Calculated properties

Cd<sub>2</sub>SSe (Cm) / DFT-PBE / volume: 27.9 A^3/atom
Cu<sub>4</sub>RbS<sub>3</sub> (P4/mmm) / DFT-r2SCAN / volume: 18.0 A^3/atom